Simulation summary

r²SCAN+rVV10 predicts that the reaction C2H5O* → C2H5* + O* at a full inhibitor layer of ethanol (bound by EtOH → C2H5O* + ½ H2; 5.4 per nm²) on bare Co(0001) slab (1.47 nm² cell) has a dTS(O–C) of the bond cleaved in the reaction of 2.00 Å and a lower limit on the imaginary-mode wavenumber at the TS of 530 cm-1.